Computed values

compound & space group & system & theory & remark & theoretical energy band gap [eV] \\
\hline
In3Ga2BSb6 & P3m1 & - & M11 & doubtful & 2.58 \\
TiBrI2 & Ama2 & uniaxial [010] strain of +3%, laterally clamped & HSE06+D3(BJ) & doubtful & 0.84 \\
Ag5F4Cl & I4/m & - & HSE & - & 1.50 \\
Sc3As2Se & C2/m & ordered variant in Immm & HSE & - & 0.00 \\
Cr2HfTaC2N2 & C2/m & - & HSE12s & - & 0.00 \\
Mo2WPt6Cu3 & Cmmm & - & HISS & - & 0.00 \\
ReAl & Pm-3m & keeping the MnAl lattice & LAK & - & 0.00 \\
Nb2WReTe8 & Pmm2 & - & HSE & - & 0.00 \\
NaAg2AlCl6 & Fm-3m & - & PBEsol+D3(BJ) & - & 1.59 \\
BaIrO2 & Cmcm & - & HSE12s & - & 0.00 \\
K2MnS2 & Ibam & uniaxial strain ε = +0.75% along [100] & r²SCAN & - & 1.91 \\
Au2AlGaO4 & R-3m & - & HSE12s & - & 1.59 \\